{"compound": "AcPt3Zn2", "space_group": "P6/mmm, hexagonal", "method": "r2SCAN meta-GGA", "bare intraband plasma frequency ħω_p [eV]": 4.92, "lowest of the three principal unscreened plasma energies [eV]": 3.67, "lowest plasmon energy [eV]": 13.41, "negative of the ratio of the real to the imaginary part of the permittivity at 633 nm": 0.19, "percentage of solar radiation absorbed by an opaque slab [%]": 37, "luminous transmittance of a 10 nm thick film [%]": 26}
{"compound": "ZnSb2", "space_group": "P4_32_12, tetragonal", "method": "r2SCAN + spin-orbit coupling", "valence-band spin splitting Δv [meV]": 25, "conduction-band spin splitting [meV]": 12}